- Sr2Mg6In3 (#189): r²SCAN R(450 nm) 61 %, R(550 nm) 55 %, R(633 nm) 61 %, R(650 nm) 61 %
- Sc4C7 (#14): r²SCAN R(450 nm) 38 %, R(550 nm) 42 %, R(633 nm) 43 %, R(650 nm) 43 %
- RhRuO4 (#65): r²SCAN R(450 nm) 34 %, R(550 nm) 26 %, R(633 nm) 38 %, R(650 nm) 41 %
- Ca4AuIn (P21/m): r²SCAN R(450 nm) 58 %, R(550 nm) 60 %, R(633 nm) 62 %, R(650 nm) 63 %